DFT results

r²SCAN molecular dynamics gives one impact of a neutral 50 eV Ar atom on initially bare Si(100), with buckled dimers (p(2×2)), after adding 13.5 F per nm² (incident along the normal, aimed at a point 0.1 Å from the highest Si atom, on a line that passes 1.30 Å from F 0.8 Å above the top and 1.50 Å from F 0.6 Å above the top, slab at 0 K) (remark: the slab is thin for this impact; one trajectory, not a mean) a total kinetic energy of the atoms remaining at the end of the 422 fs trajectory of 9.68 eV, a final ΔE$_{pot}$ (t = 422 fs) of 14.11 eV and an E$_{diss}$ (damping into the surrounding solid, end of the 422 fs run) of 24.37 eV.
HISS + one-dimensional multiphonon theory with HSE06 coupling predicts that the Zn-Ga pair ($\mathrm{Zn_{Ga}}$–$\mathrm{Ga_{Zn}}$) in monoclinic IGZO (InGaZnO$_4$) (P2/m, No. 10) (ordered-cation model, N↑ − N↓ equivalent to 1 μB at q = +1 and 0 μB at q = 0, q = 0 not in its lowest-energy configuration but a metastable one) (remark: the carrier changes its orbital on the way; other routes probably dominate; such values missed their lab check badly, and real capture can be far faster) has a direct multiphonon electron capture cross-section at 300 K, charge state +1 of 3.3e-24 cm².
HSE predicts that Sc on Zr's site next to interstitial H in monoclinic ZrO2 (P21/c) (charge +1, spin 1/2, about C1 symmetry, nucleus: Zr with 7 O at 2.02 to 2.29 Å, 2.18 Å from the atom with the most spin) (remark: a lower, rearranged state exists; the isotropic part lacks core polarization) has a ⁹¹Zr anisotropic hyperfine coupling constant b (A∥ = a + 2b) of 0.54 MHz.
ωB97M-V/C-PCM//B3LYP-D4 gives the aqueous cleavage of the Si-Ge bond of Si(OH)-Ge at a corner of a ten-atom cage cut from silicon and capped with H, as on a (111) face, with Si elsewhere (a cluster model of SiGe) by HF (3 additional explicit H₂O, etchant at 1 mol L⁻¹, associative reaction path) (remark: this method missed its lab check; in ωB97M-V/SMD it lies below a neighboring minimum, so is no barrier from that side) a relative Gibbs energy of the third transition state (hydrogen transfer, 25 °C, separated reactants = 0) of 59.3 kJ mol⁻¹.
HSE06+rVV10 on r²SCAN+rVV10 geometries gives single Cd atom on freestanding 1T-ZrS$_2$ monolayer with two S vacancies at nearest sites on opposite faces (adatom at its adsorption site, supercell with 46 sheet atoms) (remark: the spin state depends on the k-mesh) an E$_{HOMO}$ − E$_{vac}$ (atom side) of -5.00 eV and a LUMO level, with the atom-side vacuum level as zero of -4.65 eV.
transition-state theory on r²SCAN+rVV10 gives the reaction As-Se + H2 → As-H + H-Se of one molecule with one As-Se bond in As$_2$Se$_3$ in non-crystalline form (for one 2.67 Å As–Se bond chosen for its low-energy transition state, attacked As coordinated by 3 Se, leaving Se by 2 As, As–Se–As angle 108°) (remark: not checked against measurements; a learned potential made the glass; no tunnelling or back reaction) a log10 of the pre-exponential factor in s⁻¹ at 900 °C, including the zero-point contribution of 12.1.
ωB97M-V/SMD//B3LYP-D4 predicts that the aqueous cleavage of the Si-O bond of Si(CH3)2-O in the ring Si(CH3)2O(SiH2O)2 (a cluster model of a low-k organosilicate) by H3PO4 (3 further explicit waters, etchant at 1 mol/L, direct path with no adduct) (remark: this method missed its lab check) has an electronic energy of the reactant complex relative to the isolated reactants of -35.9 kJ mol⁻¹, an electronic energy of the transition state relative to the separated reactants (Si-O forms, Si-O breaks and 3 H transfers) of 37.7 kJ/mol and an E$_{el}$(product complex) − E$_{el}$(separated reactants) of -55.3 kJ mol⁻¹.
harmonic transition-state theory on optB88-vdW//rev-vdW-DF2 gives PH$_2$_ads → PH_ads + H_ads on aluminum-terminated NiAl(100) (remark: the same calculation in rev-vdW-DF2 missed its lab check on barriers) a lg(k$_{fwd}$/s⁻¹) at 200 °C of 7.2, a lg(k$_{fwd}$/s⁻¹) at 300 °C of 8.2, a lg(k$_{fwd}$/s⁻¹) at 400 °C of 9.0 and a common logarithm of the rate constant of the back reaction in s⁻¹ per site, at 300 °C and unit coverages of 0.3.
r²SCAN+rVV10 predicts that an Al atom (in C4H10Al; bonded to 2 C, and to 2 O of the surface) of reacted AlEt3 (split into C4H10Al (on Ga and O) and C2H5 (on Ga)) on pristine β-Ga$_2$O$_3$(010) (adsorbed at a surface density of 0.73 × 10¹⁴ per cm²) (remark: the surface is metastable, as it has a lower form; other products may be lower) has a length of the shortest aluminum–carbon bond of 1.96 Å, a longest Al–C bond of 2.15 Å, a min. Al-O bond length (to surface) of 1.76 Å, a longest adsorbate–surface Al–O bond of 1.82 Å and a vertical position with respect to the top non-H surface atom prior to adsorption of 1.2 Å.
HISS gives Pb on Al's site in alpha-Al2O3 (R-3c) (net spin 0 μB at charge +1 and 1 μB at charge 0) a ΔQ (+1/0) of 2.91 amu^½ Å and a maximum ionic displacement between the +1 and 0 charge states of 0.17 Å.
LAK on r²SCAN geometries gives Al-doped 4H-SiC (P6₃mc, 0.781% of C sites substituted, 3.8×10²⁰ cm⁻³) (periodic supercell, dopant charge state q = 0, k site next to 4 Si, undoped r2SCAN cell parameters, site point group 3m, SOC not included) (remark: not checked against measurements; another form is close in energy, and other methods may prefer it; one dopant per cell can't show mixed charge states) a number of free carriers per dopant atom in the host bands of 0.00.
rev-vdW-DF2 gives the band of the antisymmetric Si-C stretch of CH3 bonded to Si (mixed with the rock of CH3 bonded to Si; 3 modes per cell) on alpha-cristobalite SiO$_2$(101) with mixed OSiMe3/OH termination (2.4 and 2.4 groups/nm², respectively) (computational cell 1.6 nm² in area) (remark: such values missed their lab check in r2SCAN+rVV10; one of several forms of this termination; less sure, as it couples to atoms that were held) an intensity-weighted mean harmonic frequency of 679 1/cm.
r²SCAN+rVV10 predicts that the reaction SiH2Cl2(g) → SiH2Cl* + Cl* (dissociative adsorption) at the two atoms of one dimer (bare Si and bare Si) on 2×1-reconstructed 3C-SiC(001) surface, otherwise fully H-terminated (slab model with a 1.52 nm² lateral cell) has a Si-Si bond length of the newly formed bond in the product of 2.40 Å and a new Cl-Si bond length in the product of 2.06 Å.
PBEsol on r²SCAN+rVV10 geometries predicts that an MFM capacitor at V = 0 (film: Pca21 Hf$_{0.5}$Zr$_{0.5}$O$_2$ (001), both electrodes: Mo (110)) (8 cation planes thick, ordered alloy, bcc Mo strained to fit the film, abrupt single-domain model, polarization counted from cubic fluorite, with Sr in place of all the outermost cations and 1 O removed for each outermost cation at its top interface, polarized toward the top interface) (remark: not checked against measurements; the film became distorted at an interface) has an n-type Schottky barrier shift at the top interface with respect to the stoichiometric case of 1.07 eV.
RPBE gives Al solute at the CSL-matched Rh(111)‖Ti(0001) interface (interfacial solute density of one atom per 1.00 nm², 16:13 surface cells in coincidence at 13.9°, titanium layer strained by 1.6% and 1.6%) (remark: the same calculation in r2SCAN missed its lab check; an idealized interface, with no sites tried inside the Ti; the conductor would break within itself first) a change in ideal work of separation per segregant atom, Rice-Wang thermodynamic model, segregant on the Rh fracture surface (negative if embrittling) of -0.21 eV.
r²SCAN predicts that an O atom (bonded to 2 Ga and 1 Zn; 3.86 Å from the defect) at an O vacancy (charge +2; the missing O was bonded to 2 Ga and 1 Zn; nearest metals Ga at 2.1 Å, Zn at 2.1 Å, Ga at 2.5 Å, Zn at 2.8 Å and Ga at 3.1 Å) in amorphous Ga-Zn-O with Ga:Zn = 2:1 (remark: such values missed their lab check; a learned potential made the glass; includes a lasting rearrangement of the glass) has a ¹⁷O QCC (C_Q) of 5.35 MHz and an electric-field-gradient (EFG) asymmetry η of 0.27.
r²SCAN gives an O atom (bonded to 3 In and 1 Zn; 3.88 Å from the defect) at an O vacancy (charge +2; the missing O was bonded to 4 In; nearest metals In at 2.2 Å, In at 2.4 Å, In at 2.5 Å, In at 2.8 Å and Zn at 3.3 Å) in amorphous phase of In-Ga-Zn-O with 3:1:1 cation stoichiometry (remark: such values missed their lab check; a learned potential made the glass; includes a lasting rearrangement of the glass) a ¹⁷O QCC (C_Q) of -3.16 MHz and an electric-field-gradient (EFG) asymmetry η of 0.57.
r²SCAN predicts that a suspended 1.58 nm diameter [110]-oriented nanowire of tetragonal niobium phosphide (NbP) (I4$_1$md, No. 109) (58 atoms/cell, cell formula Nb$_{29}$P$_{29}$) (remark: partly reconstructed from the ideal cut; magnetic here, unlike the bulk, perhaps spuriously; functionals differ widely on its moments) has a maximum atomic magnetic moment of 1.16 μB, a lowest site magnetic moment (largest moment taken as positive) of -0.06 μB and a net magnetic moment per 58-atom cell (sum of atomic moments) of 4.99 μB.
r²SCAN predicts that Y on Hf's site next to interstitial H in HfZrO4 (Pc) (polar orthorhombic phase, Hf and Zr in alternate (001) planes, charge -2) has a QTAIM charge of a single O atom 2.8 Å away from the defect centre of -1.36 e, a QTAIM charge of a single O atom 3.1 Å away from the defect centre of -1.34 e, a mean QTAIM charge q(O) of 2 atoms 3.2 Å from the centre of the defect of -1.34 e, a QTAIM charge of a single O atom 3.3 Å away from the defect centre of -1.35 e, a mean QTAIM charge q(O) of 3 atoms 3.4 Å from the centre of the defect of -1.35 e and a QTAIM charge of a single O atom 4.2 Å away from the defect centre of -1.30 e.
r²SCAN gives the Al_Si substitutional defect at the coincidence interface formed by the Si-terminated (111) surfaces of NiSi$_2$ and zinc-blende SiC (solute coverage 1 atom per 1.13 nm², 9:13 coincidence cell, 13.9° rotation, SiC strained 2.9% and 2.9%) (remark: not checked against measurements; an idealized interface, with no sites tried inside the SiC; the conductor would break within itself first) a substitutional-solute segregation energy to the NiSi$_2$ fracture surface from bulk NiSi$_2$ (negative for favorable segregation) of 0.06 eV.
r²SCAN-D4//ωB97X-D3(BJ) predicts that the abstraction reaction CH$_3$ + Nb(N(CH$_3$)$_2$)5 → Nb(CH$_3$NCH$_2$)(N(CH$_3$)$_2$)4 + CH$_4$ (gas phase) (remark: the same calculation in ωB97M-V missed its lab check on transition metals' reaction enthalpies) has an enthalpy change of the reaction at 298 K of -83.4 kJ mol⁻¹.
PBEsol ΔSCF on r²SCAN+rVV10 geometries gives a surface Ge atom (bonded to H and 3 Ge; 0.4 Å below the adsorbate-free surface's top heavy atom) beside the adsorbed product of the step H2S → SH* + H* (H2S dissociates at a bond to H) on Ge(100)-p(2×2) (clean, buckled dimers) (adsorbed at a surface density of 0.78 × 10¹⁴ per cm²) (remark: its lab check passed, but had no case like this; a 3p hole stands in for the 3d one; the product may have lower forms) a binding energy E$_b$ of the germanium 3d5/2 level with respect to the vacuum level of the surface without adsorbates (calibrated to one measured line) of 33.96 eV and a ΔBE(Ge 3d5/2) vs. the substrate peak of 0.14 eV.
LDA on r²SCAN+rVV10 geometries gives a tetragonal-phase (P4mm) PbTiO$_3$ (001) capacitor with a SrO-ended SrRuO$_3$(001) lower electrode and an Au(001) upper electrode, shorted (17-cation-plane film with TiO$_2$ terminations, cubic-perovskite SrRuO$_3$ and fcc Au matched to the film in-plane lattice, sharp interfaces, single domain, P pointing toward the bottom interface after spontaneously switching from the opposite state) (remark: not checked against measurements; the top electrode is strained by up to 5.7%; sensitive to the k-mesh; carriers spilled into the film in r2SCAN+rVV10, so barriers and fields reflect a pinned band edge, not the interface) an electric field across the film thickness (negative when opposing the polarisation) of -3.2 MV/cm.
r²SCAN+rVV10 gives the reaction ZrH* + F* + H2(g) → ZrH2* + HF(g) at a top Zr atom (originally bonded to 6 F) on amorphous ZrF4 (1.39 nm² cell) (remark: not checked against measurements; one site of one small amorphous model) a reaction energy of the ligand's uptake of 2.10 eV.